Calculated properties

Compound, Space group, Method, Result
Bi2SnSe4, Cmcm, r2SCAN+rVV10, number of 6s electrons per bismuth atom in filled states 2.0; mean energy of the filled bismuth 6s states measured from the valence band edge -10.36 eV; number of 6p electrons per bismuth atom in filled states 2.3; number of 5s electrons per tin atom in filled states 1.9; mean energy of the filled tin 5s states measured from the valence band edge -5.59 eV; number of 5p electrons per tin atom in filled states 1.7
NaAuUSe3, Cmcm, r2SCAN+rVV10, number of 5d electrons per gold atom in filled states 9.5; mean energy of the filled gold 5d states measured from the valence band edge -4.41 eV; number of 6d electrons per uranium atom in filled states 2.5; number of 5f electrons per uranium atom in filled states 2.9; mean energy of the filled uranium 5f states measured from the valence band edge -0.72 eV; number of 4p electrons per selenium atom in filled states 4.5